DFT results

| Compound | Symmetry | System | Method | Remark | top zone-centre optical mode [cm⁻¹] |
|---|---|---|---|---|---|
| K4GaTaCl12 | R-3m | - | PET-MAD-S 1.6 (machine-learned potential) | without LO-TO splitting | 373 |
| LaAl2Ge2 | P-3m1 | -1.5% biaxial strain in the (0001) plane | PBE | without LO-TO splitting | 291 |
| NaTaSO2 | P4/mmm | - | LDA | without LO-TO splitting | 535 |
| LiSbO3 | #148 | - | r2SCAN | without LO-TO splitting | 659 |
| PbBr2 | #64 | +1% (001) biaxial strain | r2SCAN+rVV10 | without LO-TO splitting | 144 |
| BaIn2 | #129 | under uniaxial strain of -4.5% in the [110] direction | r2SCAN | without LO-TO splitting | 137 |
| In5N2Sb2As | #5 | - | PET-MAD-S 1.6 (machine-learned potential) | without LO-TO splitting | 482 |
| Pb2ZrTiO6 | #25 | - | r2SCAN | without LO-TO splitting | 729 |